Interstitial B in CaPd4Al (P4/mmm) was studied in r²SCAN, where its binding energy of one added B atom equals 2.21 eV, its volume that one added B atom takes up equals 5.2 Å³ and its change of the cell's net moment with one B atom added equals 0.00 μB. Within r²SCAN, interstitial B in Pt3Au2 (R-3m) is found to have a binding energy of one added B atom of 1.03 eV, a volume that one added B atom takes up of 9.3 Å³ and a change of the cell's net moment with one B atom added of 0.00 μB. Within r²SCAN, interstitial B in Pd12AuSb3 (P4/mmm) is found to have a binding energy of one added B atom of 0.46 eV, a volume that one added B atom takes up of 10.6 Å³ and a change of the cell's net moment with one B atom added of 0.00 μB. Interstitial B in CaY11Rh6Pt30 (P-3m1) was studied in r²SCAN, where its binding energy of one added B atom equals 3.15 eV, its volume that one added B atom takes up equals 5.7 Å³ and its change of the cell's net moment with one B atom added equals -1.72 μB.